First-principles data

compound & case & theory & remark & A_iso(¹¹⁵In) [MHz] & anisotropic ¹¹⁵In hyperfine interaction constant b (A∥ = a + 2b) [MHz] \\
\hline
c-indium oxide & Rh at the In position (RhIn), charge +1, spin 1/2, on the In site with 6 O at a mean 2.18 Å, about Ci symmetry, nucleus: In with 6 O at 2.13 to 2.24 Å, 3.34 Å from the atom with the most spin, mean of 2 alike & DD-PBE0 on HSE06 geometries & the isotropic part lacks core polarization & -10.4 & 0.32 \\